Simulation summary

Formula  Symmetry  Case  Method  Result  experimental value
3C-SiC  F-43m  -  HSE06  computed VBM–CBM gap 2.26 eV  band gap = 2.2 eV (3C, 298 K)
orthorhombic Ag2Mg  No. 63  -  LAK  mean density of states in a window of roughly ±0.2 eV centred on E_F 0.310 states/eV per atom  -
Mo3S4Se2  -  2D sheet  GFN1-xTB (tight binding)  computed VBM–CBM gap 1.28 eV  -
monoclinic Zn5Mg3O8  No. 6  Pm ordering, 46% unlike pairs  SevenNet-l3i5 (machine-learned potential)  formation energy per atom -1.89 eV/atom  -